First-principles data

HISS gives N on Si's site near the interface of pseudomorphic Si0.75Ge0.25 on Si(001) (2.4 Å into the Si0.75Ge0.25 from interface 1, at a site bonded to 4 Si) (remark: one site in one model; the same calculation in HSE06 missed its lab check) an effective correlation energy U_eff at charge state 0 of 0.71 eV. TASK gives a Ga vacancy near the interface of Si$_3$N$_4$ on the polar faces of Al$_{0.25}$Ga$_{0.75}$N (3.9 Å into the Al0.25Ga0.75N from interface 2, the N face, (000-1), of Al0.25Ga0.75N against Si3N4, at a site bonded to 4 N) (remark: one site in one model; the defect moves or rebonds away from this site; the same calculation in HSE06 missed its lab check) an effective correlation energy U_eff at charge state +3 of 0.73 eV, an effective correlation energy U_eff at charge state +2 of -0.92 eV and an effective correlation energy U_eff at charge state +1 of 0.79 eV. HISS gives C on Si's site near the interface of nitrided SiO2 on the polar faces of 4H-SiC (3.9 Å into the 4H-SiC from interface 2, the C face, (000-1), of 4H-SiC against nitrided SiO2, at a site bonded to 4 C) (remark: one site in one model; the same calculation in HSE06 missed its lab check) an effective correlation energy U_eff at charge state 0 of 4.10 eV and an effective correlation energy U_eff at charge state -1 of -0.67 eV. HSE predicts that N on O's site near the interface of Al2O3 on GaN(0001) (1.8 Å into the amorphous Al2O3 from interface 2, the N face, (000-1), of GaN against Al2O3, at a site bonded to 3 Al) (remark: one site in one model; includes a wider rearrangement of the stack; this method missed its lab check) has an effective correlation energy U_eff at charge state +1 of -0.04 eV.